Q: What does PBEsol ΔSCF on HSE06+D3(BJ) geometries give for a Se atom (bonded to 3 W at 2.52 Å; 1.6 Å into the monolayer WSe2 from the interface) in a stack of h-BN on monolayer WSe2 (remark: atoms' shifts narrowly missed their lab check; one small model of the interface)?
A: The core-level Se 3d binding-energy shift (relative to the mean line inside the monolayer WSe2) is 0.00 eV, the initial-state part of the Se 3d shift (relative to the mean line inside the monolayer WSe2) is 0.00 eV and the final-state (screening) part of the Se 3d shift (relative to the mean line inside the monolayer WSe2) is 0.00 eV.

Q: What does transition-state theory on rev-vdW-DF2//r²SCAN+rVV10 give for the reaction SiMe2(nBu)(NMe2) → SiMe2(nBu)* + NMe2* (SiMe2(nBu)(NMe2) = butyl(dimethylamino)dimethylsilane) on clean ruthenium (0001) surface (1.01 nm² cell, gas at 10 Pa) (remark: this method missed its lab check on sticking probabilities; a lower path may exist; crowded by its periodic images; the product can fall back, so it assumes a further step that takes 1 s; with estimated vibrations)?
A: The log10 of the site-normalized net reaction rate in s⁻¹ at 150 °C, with competing channels neglected is 0.4, the log10 of the site-normalized net reaction rate in s⁻¹ at 250 °C, with competing channels neglected is 0.3, the log10 of the site-normalized net reaction rate in s⁻¹ at 350 °C, with competing channels neglected is -0.8 and the log10 of the site-normalized net reaction rate in s⁻¹ at 450 °C, with competing channels neglected is -2.9.

Task: estimate the r2SCAN result for lithium platinum antimonide (Li₂PtSb) in F4̄3m.
Answer: a-axis lattice constant 6.309 angstrom

Q: What does r²SCAN+rVV10 give for zinc blende GaN with Zn on 12.5% of the cation sites and Ti on 12.5% of the cation sites (stress-free, one quasi-random Ga36Zn6Ti6N48 cell) (remark: not checked against measurements)?
A: The unit-cell parameter a is 4.512 angstrom.

Q: What does r²SCAN+rVV10 give for the reaction O-H* + MoO2Cl2 → O-MoO2Cl* + HCl at a full inhibitor layer of aniline (bound by aniline + OH* → C6H6N* + H2O; 3.9 per nm²), less one molecule per cell, on amorphous Ta₂O₅ film surface with an areal OH density of 4.7/nm² (1.27 nm² cell) (remark: one patch of a glass that a learned potential made; the slab has a lower form)?
A: The TS bond length of the reacting H–Cl pair is 1.44 angstrom, the TS bond length of the reacting Mo–O pair is 2.01 angstrom, the TS bond length of the reacting O–H pair is 1.35 angstrom and the TS bond length of the reacting Mo–Cl pair is 2.69 angstrom.

Task: estimate the HSE06-D3//r²SCAN+rVV10 result for ZnMe2 adsorbed on Si(100)-(2×1), with one Cl on each dimer atom (coverage 0.85 per nm², reacted: split into ZnCH3Cl (with Cl from the surface, unbound) and CH3 (on Si), 1 Zn-C bond opened) (remark: not checked against measurements; other products may be lower).
Answer: reactive adsorption energy E_ads vs. gas-phase adsorbate (more negative = stronger binding) -1.18 eV

Task: estimate the HSE06 on r²SCAN geometries result for a Zn atom (neighbours O at 1.91, 1.92 and 1.96 Å; H at 1.78 Å; nearest metal In at 2.97 Å; 1.78 Å from the defect) at an O vacancy holding two H (charge 0; as two H on metals; the missing O was bonded to 2 In and 2 Zn; nearest metals Zn at 1.9 Å, In at 2.1 Å, In at 2.2 Å, Zn at 3.0 Å and Zn at 3.3 Å) in a-InZnO (In:Zn = 1:2) (remark: such values missed their lab check; a learned potential made the glass).
Answer: zinc-67 quadrupolar coupling C_Q 23.0 MHz and η (EFG) 0.69

Task: estimate the r²SCAN on HSE06 geometries result for substitutional N on the O site in hafnium zirconium oxide (HfZrO₄) in Pc (polar orthorhombic phase, Hf and Zr in alternate (001) planes, charge +2, spin 1/2, on the O site with 2 Hf and 1 Zr at a mean 2.11 Å, about C1 symmetry, nucleus: N with 1 O at 1.38 Å, 1 Hf at 2.10 Å and 1 Zr at 2.22 Å, part of the defect and with the most spin) (remark: in a test radical the isotropic part was over 25% off the all-electron value).
Answer: ¹⁴N Fermi contact hyperfine constant 52.9 MHz and ¹⁴N anisotropic hyperfine constant b (A∥ = a + 2b) 39.3 MHz

Task: estimate the HSE06 on r²SCAN geometries result for an O atom (bonded to 1 In and 2 Zn at 1.90 to 2.05 Å) in a-InGaZnO₄ at a low density of 5.24 g/cm³ (defect-free, quenched sample 7) (remark: such values missed their lab check; a learned potential made the glass).
Answer: ¹⁷O quadrupolar coupling constant C_Q 5.56 MHz

Q: What does r2SCAN give for S substituting for Si at the coincidence interface of tetragonal MoSi2(110) with Ti(0001) (substituting for Si 0.5 Å from the interface plane, one solute atom per 0.71 nm², matched at 4:9 surface cells, rotated by 0.1°, Ti strained by 2.8% and 2.5%) (remark: not checked against measurements; an idealized interface, with no sites tried inside the Ti; a lower structure may exist; a lower, rearranged form isn't counted)?
A: The solute segregation energy, referenced to a substitutional site in bulk MoSi₂ (negative values favour segregation) is -1.61 eV.

Q: What does r²SCAN+rVV10 give for rutile TiO2 with 2 Er for Ti and 1 O vacancy in 12 formula units (lowest arrangement found, stress-free, space group Pm, the ideal rutile cell's axes a ≤ b) (remark: this method missed its lab check; the rutile cell can't hold a distortion that may lower it; functionals disagree on whether it's polar; the cell is polar, so this may be a frozen ferroelectric's response; its symmetry isn't settled; undoped rutile TiO2 comes out much too soft)?
A: The frequency of the soft mode polarized along a is 12 cm^-1, the soft-mode frequency along the b axis is 12 cm^-1, the c-axis soft-mode frequency is 212 cm^-1, the soft-mode fraction of the ionic dielectric constant along a is 0.53, the soft-mode share of the b-axis lattice permittivity is 0.53 and the Δε_soft/ε_ion along c is 0.11.

Q: What does rev-vdW-DF2 give for Zr_Mo–H_ad complex in free-standing monolayer 2H-MoS₂ (remark: the same atoms are lower as another defect; such values missed their lab check)?
A: The (+1/0) CTL above the VBM is -0.23 eV, the (+1/0) CTL below the CBM is 1.95 eV, the vacuum-aligned ε(+1/0) is -6.39 eV, the (0/-1) CTL above the VBM is 0.64 eV, the (0/-1) CTL below the CBM is 1.09 eV and the vacuum-aligned ε(0/-1) is -5.52 eV.

Task: estimate the HSE06 on r²SCAN geometries result for an O atom (neighbours Zn at 1.93 Å (which has 5 O), Zn at 1.94 Å (4 O), In at 2.17 Å (5 O), In at 2.30 Å (4 O); 3.43 Å from the defect) at an O vacancy (charge +1; the missing O was bonded to 2 In and 1 Zn; nearest metals In at 2.0 Å, Zn at 2.1 Å, In at 2.3 Å, In at 3.1 Å and Zn at 3.8 Å) in a-InZnO (In:Zn = 1:1) (remark: a learned potential made the glass; it may ionize in a larger cell; this form is never the stable one in HSE06).
Answer: s-channel spin population in the atom's projector augmented-wave sphere 0.006 electrons and p-orbital spin population in the atom's PAW sphere 0.041 electrons

Task: estimate the r²SCAN+rVV10 result for a loss peak (mostly the O-H stretch of OH bonded to Hf; the lower in wavenumber of 2 such) in the infrared difference spectrum (after less before, reacting groups only, field normal to the surface, 20 cm-1 line width) of the step Hf-O-H* + SiCl4 → Hf-O-SiCl3* + HCl (earlier: HfCl4 binds at O-H and loses Cl as HCl, then H2O replaces the grafted group's Cl with OH, releasing HCl (three times)) on α-cristobalite SiO₂(101) with a single-silanol density of 4.9 nm⁻² (1.6 nm² cell) (remark: such values missed their lab check in r2SCAN+rVV10; the product may have lower forms).
Answer: harmonic frequency ω 3801 cm^-1

Task: estimate the HSE06 on r²SCAN geometries result for a Zn atom (neighbours O at 1.94, 1.97, 2.01 and 2.05 Å; nearest metal In at 2.96 Å; 4.78 Å from the defect) at an O vacancy holding two H (charge +1; as H2; the missing O was bonded to 1 In, 1 Ga and 1 Zn; nearest metals Ga at 2.0 Å, Zn at 2.0 Å, In at 2.9 Å, Ga at 3.1 Å and Ga at 3.2 Å) in amorphous In-Ga-Zn oxide (In:Ga:Zn = 1:2:1) (remark: a learned potential made the glass; this form is never the stable one in HSE06).
Answer: s-channel spin population in the atom's projector augmented-wave sphere 0.003 electrons, p-orbital spin population in the atom's PAW sphere 0.002 electrons and d-orbital spin population in the atom's PAW sphere 0.001 electrons

Q: What does LAK give for the Ta-Ga compound Ta₃Ga₂ in P4/mbm (r2SCAN structure)?
A: The average carrier speed at the Fermi level is 6.04 ×10⁵ m/s.

Task: estimate the r²SCAN with HSE06 band edges result for Ar in an interstitial position in hexagonal La₂O₃ (remark: the carriers may be the host's own; a lower state may be missing; the guest may have taken a host atom's site; a further charge may be stable).
Answer: most positive stable charge state 2 e

Q: What does r2SCAN give for an extra F atom in amorphous MoN (in one cell, at the most stable site, with nearby atoms Mo 2.12, Mo 2.13, Mo 2.30 Å away, without zero-point energy) (remark: not checked against measurements; a most stable site has a host atom moved to another place, and a lower one may have been missed; a learned potential made the glass)?
A: The solution energy E_s per dissolved atom at the energetically preferred site, from F₂ gas is -2.97 eV.

Task: estimate the ωB97M-V//ωB97X-D3(BJ) result for gaseous Bi(NH2)3 (name: triamidobismuth) (remark: the ion is at best metastable).
Answer: Bi 6p weight in the excess-electron MO of the relaxed anion 67 %, N 2p weight in the excess-electron MO of the relaxed anion 28 % and RMS radius of the excess-electron orbital in the relaxed anion 2.3 angstrom

Q: What does scalar-relativistic ωB97M-V give for a neutral Na atom interacting with a neutral Hf atom in vacuum (lowest electronic state found, relative to the separate atoms) (remark: not checked against measurements; lacks spin-orbit coupling, which matters here)?
A: The interatomic potential energy U(r) at r = 2.6 Å is 0.239 eV and the interatomic potential energy U(r) at r = 2.8 Å is -0.060 eV.

Task: estimate the r²SCAN + Landauer transport result for Al at the Σ9 symmetric tilt GB in bcc Mo with boundary plane (114) and tilt axis [11̄0] (substituting for Mo, 2.37 solute atoms per nm²) (remark: this method missed its lab check on pure metals' clean boundaries; may not be converged).
Answer: Δγ_GB (specific resistance change from the clean GB) -0.011 fΩ m², resistance-area product 0.880 fΩ m², mean electron reflectivity 52.0 % and G/A (Landauer) 0.5906 ×10¹⁵ S/m²

Task: estimate the rev-vdW-DF2 result for Ni(dmap) adsorbed on Al/Ni-terminated NiAl(110) (dmap: 1-dimethylamino-2-propoxide) (remark: this method missed its lab check).
Answer: formation energy with Ni(s), CH₄(g), H₂O(g), NH₃(g) and H₂(g) as reference species 3.44 eV

Q: What does ωB97X-D3(BJ) give for gaseous RhH(CO) (name: carbonylhydridorhodium)?
A: The q_Hirshfeld(Rh) is 0.18 e, the q_Hirshfeld(H) is -0.07 e and the q_Hirshfeld(CO) is -0.11 e.

Task: estimate the r²SCAN on HSE06 geometries result for a vacancy of In in bixbyite In2O3 in Ia-3 (charge +2, spin 3/2, on the In site with 6 O at a mean 2.19 Å, about C2 symmetry, nucleus: In with 5 O at 2.10 to 2.19 Å, 4.57 Å from the atom with the most spin, mean of 2 alike) (remark: a lower, rearranged state exists; the state is in doubt; the ground state is unsure).
Answer: NQCC of ¹¹⁵In 274 MHz and N↑ − N↓ in the atom's Voronoi cell -0.001 electrons

Q: What does r2SCAN give for wurtzite-structure Al₀.₆₇Sc₀.₃₃N with 4.17% of its cation sites occupied by Gd (stress-free, one quasi-random Al30Sc16Gd2N48 cell, lowest unconstrained path found for polarization reversal in 48 formula units) (remark: not checked against measurements)?
A: The transition-state energy for polarization switching, relative to the initial polar state is 61.9 meV per formula unit.

Q: What does r²SCAN+rVV10 give for the perovskite compound SrTiO₃ ((111) film clamped to the lattice of SrVO3, space group P-1, pseudocubic axes a ≤ b ≤ c) (remark: this method missed its lab check; r2SCAN+rVV10 missed a lab check of how strain shifts anatase's soft mode; omits the quantum motion that keeps real SrTiO3 non-polar)?
A: The frequency of the soft mode polarized along a is 77 cm^-1, the soft-mode frequency along the b axis is 77 cm^-1, the c-axis soft-mode frequency is 77 cm^-1, the soft-mode fraction of the ionic dielectric constant along a is 0.64, the soft-mode share of the b-axis lattice permittivity is 0.61 and the Δε_soft/ε_ion along c is 0.30.

Task: estimate the r²SCAN+rVV10 result for a 4-atom Au cluster on W(110) (unreacted with the surface) (remark: this method missed its lab check; a larger cell may hold a lower, longer shape).
Answer: energy of the heaped or upright form less the flat-lying form 0.81 eV

Q: What does B2GP-PLYP-D3(BJ)//ωB97X-D3(BJ) give for the gas-phase dissociation ZrCl3(OMe) → ZrCl3 + OCH3 (remark: not checked against measurements)?
A: The bond dissociation energy at 0 K is 5.11 eV.

Task: estimate the B3LYP-D4/C-PCM result for the aqueous cleavage of the Si-Si bond of SiH2(OH)-SiH2BH3⁻ (a cluster model of boron-doped silicon) by F⁻ (3 further explicit waters, etchant at 1 mol/L, associative path) (remark: this method missed its lab check; continuum solvation is poor at so high a charge).
Answer: Gibbs free energy increase at 25 °C between the two points that define the ωB97M-V barrier 146.8 kJ/mol

Task: estimate the PBE0-D3(BJ)//ωB97X-D3(BJ) result for electron-impact ion-pair formation from gas-phase TaClBr giving TaBr⁺ and Cl⁻ (remark: not checked against measurements; a ground state's spin is unsure).
Answer: thermochemical threshold E_th(0 K) 8.94 eV

Task: estimate the transition-state theory on rev-vdW-DF2//r²SCAN+rVV10 result for dicarbonyl(methylcyclopentadienyl)(nitrosyl)molybdenum adsorbed on a full inhibitor layer of acetylacetone (enol) (bound by Hacac + NH2* → C5H7O2* + NH3; 3.4 per nm²), less one molecule per cell, on amorphous Si₃N₄ with 4.3 NH₂ and 4.3 NH per 100 Å² of surface (1.16 nm² cell) (remark: not checked against measurements; one patch of a glass that a learned potential made; the slab has a lower form; with estimated vibrations).
Answer: Arrhenius activation energy of molecular desorption at 250 °C 0.61 eV, lg(k_des/s⁻¹), molecular desorption, T = 150 °C 10.6, lg(k_des/s⁻¹), molecular desorption, T = 250 °C 12.0 and lg(k_des/s⁻¹), molecular desorption, T = 350 °C 12.9

Q: What does HSE06-D3(BJ)//r²SCAN+rVV10 give for the reaction Ga* + 3 F* + 3 Zn(C2H5)2(g) → Ga vacancy + Ga(C2H5)3(g) + 3 ZnF(C2H5)(g) at a top Ga atom (originally bonded to 3 F and 2 O) on β-Ga₂O₃(010) slab with a fluorinated surface holding 11.6 F per nm² (1.37 nm² cell) (remark: r2SCAN+rVV10 missed its lab check on which materials etch; the surface is metastable, as it has a lower form)?
A: The energy of the overall reaction per atom removed is 3.59 eV.